Task: estimate the GGA-PBE result for La2O2Se (P-3m1, no. 164) (-3% equibiaxial strain in (0001), other strain components zero).
Answer: min. optical phonon freq. at Γ (imag. as negative) 105.2 cm-1

Task: estimate the PET-OMat-S (machine-learned potential) result for Mn2Pt (Immm, no. 71) (remark: not the ground state).
Answer: min. optical phonon freq. at Γ (imag. as negative) 148.2 cm-1

Task: estimate the PET-OMat-S (machine-learned potential) result for Ru2Co3Si10 (I4/mmm, no. 139).
Answer: min. optical phonon freq. at Γ (imag. as negative) 77.03 cm-1

Q: What does GGA-PBEsol give for BiBPAs (R3m, no. 160)?
A: The min. optical phonon freq. at Γ (imag. as negative) is 41.12 cm-1.

Q: What does PET-OMAD-S+D3(BJ) (machine-learned potential) give for SnSi2C3 (P3m1, no. 156)?
A: The min. optical phonon freq. at Γ (imag. as negative) is 128.9 cm-1.

Q: What does SevenNet-0 (machine-learned potential) give for CdSiCS (P3m1, no. 156) (uniaxial strain ∥ [0001]: -1%)?
A: The min. optical phonon freq. at Γ (imag. as negative) is 96.01 cm-1.

Task: estimate the GGA-PBE result for Sc2PBr (P4/mmm) (at 4 GPa).
Answer: min. optical phonon freq. at Γ (imag. as negative) 75.56 cm-1

Task: estimate the GGA-PBEsol result for SnNa2O3 (Cmcm, no. 63).
Answer: min. optical phonon freq. at Γ (imag. as negative) 106.1 cm-1, mean high-frequency relative permittivity 3.256 and mean long-wavelength refractive index 1.804

Task: estimate the r2SCAN meta-GGA result for NbPb2ScO6 (P4/mmm, no. 123).
Answer: min. optical phonon freq. at Γ (imag. as negative) -214.4 cm-1

Q: What does CHGNet 0.3.0 (machine-learned potential) give for CuAu-I ordered InGaAs2 (P-4m2) (+1.6% biaxial strain in the (001) plane, other dimensions held)?
A: The min. optical phonon freq. at Γ (imag. as negative) is 58.72 cm-1.

Task: estimate the GGA-PBE result for SrAu2 (P6/mmm) (-1% biaxial strain in the (0001) plane).
Answer: min. optical phonon freq. at Γ (imag. as negative) 44.81 cm-1

Q: What does GGA-PBEsol give for Al4PAs3 (P-43m)?
A: The min. optical phonon freq. at Γ (imag. as negative) is 94.27 cm-1.

Task: estimate the rigid-ion Morse (force field) result for Li4GeO4 (P-1, no. 2).
Answer: min. optical phonon freq. at Γ (imag. as negative) 87.89 cm-1

Task: estimate the GGA-PBEsol result for TiGeO4 (Cmmm, no. 65) (constrained to the SnGeO4 lattice).
Answer: min. optical phonon freq. at Γ (imag. as negative) -173.7 cm-1

Q: What does SevenNet-0 (machine-learned potential) give for CuZn2CdO4 (Pm)?
A: The min. optical phonon freq. at Γ (imag. as negative) is 57.06 cm-1.

Q: What does PET-MAD-S 1.6 (machine-learned potential) give for ZnSiBi2 (P3m1, no. 156)?
A: The min. optical phonon freq. at Γ (imag. as negative) is 36.57 cm-1.

Task: estimate the SevenNet-l3i5 (machine-learned potential) result for In2CO (R-3m, no. 166).
Answer: min. optical phonon freq. at Γ (imag. as negative) -101.5 cm-1

Q: What does DFT-LDA give for HfSr2GeO6 (Fm-3m, no. 225)?
A: The min. optical phonon freq. at Γ (imag. as negative) is -116.0 cm-1.

Task: estimate the rigid-ion Morse (force field) result for TiSiO4 (P-3m1, no. 164).
Answer: min. optical phonon freq. at Γ (imag. as negative) -173.9 cm-1

Q: What does PET-OMAD-S (machine-learned potential) give for a nanosheet of FeSe (both in-plane lattice constants changed by -2%)?
A: The min. optical phonon freq. at Γ (imag. as negative) is 141.2 cm-1.

Q: What does PET-OMAD-S+D3(BJ) (machine-learned potential) give for Cs2Sn2Cl3Br3 (P4mm)?
A: The min. optical phonon freq. at Γ (imag. as negative) is 16.56 cm-1.

Q: What does PET-OMAD-S (machine-learned potential) give for GaIn2YN4 (I4/mmm, no. 139)?
A: The min. optical phonon freq. at Γ (imag. as negative) is -222.1 cm-1.

Task: estimate the SevenNet-l3i5 (machine-learned potential) result for AlYScN3 (Imm2, no. 44).
Answer: min. optical phonon freq. at Γ (imag. as negative) -215.4 cm-1

Q: What does PET-OMat-S (machine-learned potential) give for CoCuAl2 (R3m)?
A: The min. optical phonon freq. at Γ (imag. as negative) is 101.4 cm-1.